DFT results

NbW3C4 in Fmm2; DFT (r2SCAN); electronic density of states near the Fermi level (within about 0.4 eV): 0.359 states/eV per atom; alloy formation enthalpy from the P-6m2 parent compounds WC and NbC: 8.330 meV atom⁻¹